First-principles data

MACE-MPA-0 (machine-learned potential) run on ScInGa2O6 (R3), +1.5% biaxial strain in the (0001) plane, other dimensions held finished: strain energy E_s = 6.703 meV per atom, average in-plane normal stress (+ tensile, − compressive) = 6.150 GPa
MACE-MPA-0 (machine-learned potential) run on rhombohedral Mn3Fe3GaSi (R3m), +0.5% uniaxial strain along [0001] finished: strain energy E_s = 0.267 meV per atom, uniaxial normal stress (compression negative) = 1.451 GPa
PET-OMat-S (machine-learned potential) run on α-germanium monotelluride (R3m), -0.8% biaxial strain in the (11-20) plane finished: strain energy E_s = 0.691 meV per atom, average in-plane normal stress (+ tensile, − compressive) = -0.507 GPa
PET-OMat-S (machine-learned potential) run on monoclinic bismuth titanate (C2/m), -0.8% biaxial strain in the (001) plane finished: strain energy E_s = 0.901 meV per atom, average in-plane normal stress (+ tensile, − compressive) = -1.390 GPa